First-principles data

[one-shot HSE06 on r2SCAN+rVV10 orbitals and geometries] a free-standing (001) film of 6 cation layers cut from polar orthorhombic (Pca21) ZrO2, polar axis c, 1×2 cell, with 2 × (OH⁻ added on the positive face and H⁺ added on the negative face), doped with 1 Mg for Zr and 1 O vacancy per 53 Å² cell, dopants in the outermost cation layer at the polarization's positive face (remark: the same calculation in r2SCAN+rVV10 missed its lab check; the doped film is only metastable; includes a lasting rearrangement of the host; the doped film is only metastable with the dopants in the middle; includes a rearrangement of a face with the dopants in the middle): ΔE_seg from the slab center, negative if favorable = -0.230 eV per Mg
[r2SCAN+rVV10] a free-standing (001) film of 6 cation layers cut from monoclinic (P21/c) HfO2, 2×1 cell, bare, doped with 1 Mg for Hf and 1 O vacancy per 53 Å² cell, dopants in the outermost cation layer (remark: this method missed its lab check): ΔE_seg from the slab center, negative if favorable = -2.259 eV per Mg